triclinic Ag₂SbAlS₄ (P1, no. 1) | HISS+SOC (remark: doubtful: it relaxed to a cell whose proportions differ from the given one's by over 8%) | calculated largest Eg near the Fermi energy: 2.452 eV | calculated energy separation between the highest filled and lowest empty states: 2.452 eV